DFT results

formula; symmetry; system; theory; remark; result
reaction Ta(N(CH3)2)(NH2)* → Ta(N(CH3)2)* + NH2* on N-terminated ε-TaN(10-11); -; -; harmonic transition-state theory on rev-vdW-DF2; this method missed its lab check on barriers; "lg(k_fwd/s⁻¹) at 200 °C 4.3; lg(k_fwd/s⁻¹) at 300 °C 5.8; lg(k_fwd/s⁻¹) at 400 °C 6.9; log10 of the reverse rate coefficient in s⁻¹ per surface site at 300 °C, for unit coverages of the reacting species 4.5"
gaseous InH(OH)2; -; name: hydridodihydroxoindium; ωB97M-V//ωB97X-D3(BJ); -; "indium 5p content of the orbital containing the added electron in the relaxed negative ion 41 %; indium 5s content of the orbital containing the added electron in the relaxed negative ion 26 %; oxygen 2p content of the orbital containing the added electron in the relaxed negative ion 14 %; hydrogen 1s content of the orbital containing the added electron in the relaxed negative ion 10 %; excess-electron MO fraction outside the free atoms' occupied AO shells (optimized anion) 8 %; RMS radius of the excess-electron orbital in the relaxed anion 2.1 Å"
gaseous GaCl2(NHtBu); -; name: (tert-butylamido)dichlorogallium; ωB97M-V without VV10//ωB97X-D3(BJ); not checked against measurements; static isotropic electronic polarizability α_iso 16.9 Å^3
orthorhombic TaPd2; Immm; -; r²SCAN + Boltzmann transport; "this method missed its lab check; the phonons aren't converged"; "ρ_a(373 K), phonon-limited 16.8 μΩ-cm; b-axis phonon-limited resistivity at 373 K 15.2 μΩ-cm; electron-phonon resistivity at 373 K along [001] 38.2 μΩ-cm; direction-averaged phonon-limited resistivity at 373 K 19.8 μΩ-cm"
MoOF2* → MoOF* + F* on Mo(110); -; -; optB88-vdW//rev-vdW-DF2; the same calculation in rev-vdW-DF2 missed its lab check; activation barrier relative to the adsorbed reactant 0.47 eV
wet-chemical scission of the hafnium silicate model compound HfF3–OSi(OH)3 at its Hf–O bond by aqueous H2O2 along a pathway that conserves the O–O bond; -; 1 M etchant, 3 more waters treated explicitly, bond from the metal to the incoming group forms first; ωB97M-V/SMD//B3LYP-D4; "this method missed its lab check; the change with temperature is unreliable; the metal has fewer neighbors than in many solids, so may react far more easily than its film; the metal may hold too few waters; ωB97M-V's barriers on metals are below measured ones; forms with a further bridge, which can be much lower, were left out"; "Gibbs free energy barrier at 80 °C (largest rise from the reactants or any preceding minimum) 61.7 kJ/mol; log10(k_Eyring/s⁻¹) per bond at 80 °C with 1 mol/L etchant 3.7"
electron-attachment-induced cleavage of vapor-phase LuF3 into neutral LuF2 and the atomic fluorine anion; -; -; CCSD(T)//ωB97X-D3(BJ); not checked against measurements; thermochemical threshold E_th(0 K) 3.13 eV
hydrogenated amorphous silicon carbide (SiC:H) with 42% H (modelled as Si40C44H60); -; reaction Si-Si + H2O → Si-OH + H-Si of one molecule with one Si-Si bond, at one 2.4 Å bond picked for a low transition state, with the attacked Si bonded to 3 C and 1 Si, and the leaving Si to 3 C and 1 Si at angles of 96°, 101° and 118° to the bond; r²SCAN+rVV10; "this method missed its lab check on reaction energies; the glass is a bond-switching model"; product-state energy with the free molecule plus empty glass as the zero of energy (negative = more stable) -0.38 eV